When Mg2CdFeO4 (space group P4/mmm) (at 7.5 GPa) is calculated with PBEsol, the volume change is -5.900 %.
We ran PBE on zirconium vanadium nitride (Zr2VN3) (space group No. 12) and found that its magnetization M is 0.00 μB/atom.